DFT results

Compound, Symmetry, System, Method, Remark, Result
ordered Cd₀.₅Zn₀.₅Se₀.₅S₀.₅, "Pmm2, no. 25", (001) in-plane biaxial strain of -1%, PBE, -, "strain energy per atom 1.106 meV per atom; average in-plane normal stress (+ tensile, − compressive) -0.615 GPa"
Zn2SnO4, Pbam, "+1% biaxial strain in the (001) plane, other dimensions held", rigid-ion Morse (force field), -, "strain energy per atom 2.561 meV per atom; average in-plane normal stress (+ tensile, − compressive) 3.519 GPa"
Be₄O₇Te, "F4̄3m, no. 216", (111) in-plane biaxial strain of -1.5%, PET-OMAD-S (machine-learned potential), -, "strain energy per atom 5.341 meV per atom; average in-plane normal stress (+ tensile, − compressive) -6.313 GPa"
AlC₃Ta₄, "P6₃/mmc, no. 194", (0001) in-plane biaxial strain of -2.4%, r2SCAN, doubtful, strain energy per atom 24.38 meV per atom